Simulation summary

Q: What does r2SCAN+rVV10 give for monoclinic HfO2(11-1) with an orthorhombic Ag2GeS3(100) overlayer?
A: The work of separation (WoS) is 0.444 J/m2, the minimum distance across the interface d_min is 2.34 Å and the interfacial dipole shift is 0.355 eV.